Simulation summary

Q: What does r2SCAN give for cubic TiGa₄ in Im3̄m (non-spin-polarized)?
A: The density is 5.16 g/cm³, the cohesive energy is 3.20 eV/atom and the states at Fermi level is 0.83 per eV per atom.

Q: What does G0W0 with spin-orbit coupling give for tetragonal BiMgO₂I in P4mm?
A: The theoretical band gap is 3.10 eV.